Crystal & Symmetry & Theory & Remark & top zone-centre optical mode [cm⁻¹] \\
\hline
Y$_{2}$Rh$_{3}$Cu & R$\bar{3}$m, rhombohedral & GGA-PBEsol & without LO-TO splitting & 287 \\
Cd$_{4}$Se$_{2}$STe & Pm, monoclinic & Stillinger-Weber (force field) & without LO-TO splitting & 343 \\
Ga6P4AsSb & P3m1 & GFN1-xTB (tight binding) & without LO-TO splitting & 334 \\
Na$_{2}$MnI$_{5}$Br & I4mm, tetragonal & PET-OMat-S (machine-learned potential) & without LO-TO splitting & 241 \\